First-principles data

Crystal; Theory; Remark; Thermochemical reaction threshold ΔE(0 K) [eV]
PH⁺ + NH₂⁻ channel in the electron-impact ion-pair dissociation of gas-phase PH(NH₂); B2GP-PLYP-D3(BJ)//ωB97X-D3(BJ); "not checked against measurements; a structure keeps a stray imaginary mode"; 12.66
EI fragmentation SnCl₂(AsH₃) + e⁻ → [AsH₃]⁺ + SnCl₂ + 2e⁻ (gas phase); ωB97M-V//ωB97X-D3(BJ); not checked against measurements; 10.03